Within PBEsol, Ag3Sn5 in Pmmm (remark: without LO-TO splitting) is found to have a top zone-centre optical mode of 125 cm⁻¹.
Cd3Dy in No. 139 (+2.4% uniaxial deformation along [110]) was studied in SevenNet-l3i5 (machine-learned potential) (remark: doubtful), where its E_strain equals 0.371 meV/atom and its uniaxial stress (tension positive) equals 0.196 GPa.